Within transition-state theory on r²SCAN+rVV10, one Co adatom on strained Ag(111) (εxx = εyy = +3%) (remark: not checked against measurements; only a scale, as the barrier is under 3 kT) is found to have a site-to-site jump frequency per path along the easiest direction at 25 °C of 3.5e+11 s⁻¹, a site-to-site jump frequency per path along the easiest direction at 100 °C of 5.1e+11 s⁻¹, a site-to-site jump frequency per path along the easiest direction at 250 °C of 7.8e+11 s⁻¹ and a site-to-site jump frequency per path along the easiest direction at 400 °C of 9.9e+11 s⁻¹. Within transition-state theory on RPBE with r²SCAN+rVV10's prefactor, an isolated Bi adatom on the clean (010) surface of NiSi (space group Pnma, shortest axis b) (remark: the same calculation in r2SCAN+rVV10 missed its lab check on barriers; probably depends on the cell's size; the thin slab distorts; the surface is metastable, as it has a lower form) is found to have a site-to-site jump frequency per path along the easiest direction at 25 °C of 130000 s⁻¹, a site-to-site jump frequency per path along the easiest direction at 100 °C of 3.3e+06 s⁻¹, a site-to-site jump frequency per path along the easiest direction at 250 °C of 1.3e+08 s⁻¹ and a site-to-site jump frequency per path along the easiest direction at 400 °C of 1e+09 s⁻¹.